Simulation summary

cubic MgTaRuCo (F4̄3m, no. 216), neutral missing Ta atom, 32-atom cell, μi = μi(pure element) / PET-OMat-S (machine-learned potential) / energy of formation 4.2 eV
orthorhombic ScFeO₃ (Pnma, no. 62) / PBEsol (remark: doubtful) / mean atomic volume 9 Å³/atom
tetragonal Nb₄N₅ (I4/m, no. 87) / HSE12 / near-Fermi-level density of states (DOS, window half-width ≈ 0.4 eV) 0.148 states/eV per atom
cubic Mg₄LaY (F4̄3m, no. 216), Li atom occupying a Mg lattice site, substituted fraction x = 1/32 / PBEsol / substitution energy 0.2 eV